First-principles data

* reaction Mo((CH3)3CN)2(N(CH3)2)2* → Mo(CH3C(CH2)(CH3)N)((CH3)3CN)(N(CH3)2)2* + H* on Mo(110) precovered with 1.1 (CH3)3CN per nm², periodic surface cell of 1.75 square nanometres: harmonic transition-state theory on rev-vdW-DF2 (remark: this method missed its lab check on clean surfaces' barriers; may be too fast, as any rise to the separated fragments isn't counted) log10(reaction probability per collision from the gas) at 300 °C, site blocking by the layer ignored 0.0
* reaction Ru(EtCp)(dmpd)* → Ru(cyclo[C(CHCH3)CHCHCHCH])(dmpd)* + H* on Ru(0001) precovered with 7.5 O per nm², 1.59 nm² cell, dmpd: 2,4-dimethylpentadienyl: harmonic transition-state theory on rev-vdW-DF2 (remark: this method missed its lab check on clean surfaces' barriers; the barrier may be too high, as the path starts above the reactants' lowest state; any barrier to entering the layer is left out; may be too fast, as any rise to the separated fragments isn't counted) log10(reaction probability per collision from the gas) at 300 °C, site blocking by the layer ignored -0.1